First-principles data

compound & space group & system & functional & remark & effective activation energy for diffusion via Al vacancies along the b axis at 300 °C (formation + migration) [eV] & effective Arrhenius activation energy at 300 °C for interstitial diffusion of Al along [010], defect formation included [eV] \\
\hline
Al6Re & Cmcm & 0.2 at.% excess Al & r2SCAN + dilute-defect thermodynamics & this method missed its lab check on diffusion in compounds & 2.13 & 1.76 \\